DFT results

compound & system & functional & remark & equilibrium charge state for E_F = E_VBM of a-HfO2 [e] & most stable charge state when E_F lies at the CBM of a-HfO2 [e] \\
\hline
an O vacancy with added N near the interface of amorphous HfO2 on amorphous SiO2 & 0.3 Å into the amorphous HfO2 from interface 1 & TASK & one site in one model; shallow levels aren't counted & 2 & -1 \\
interstitial-type O defect near the boundary of non-crystalline HfO2 on non-crystalline Al2O3 & 0.9 Å into the amorphous HfO2 from interface 1, bonded to 1 Hf + 1 O at charge +2, bonded to 2 Al + 1 Hf at charge -2 & TASK & one site in one model; shallow levels aren't counted; includes a wider rearrangement of the stack; its depth differs with its charge & 2 & -2 \\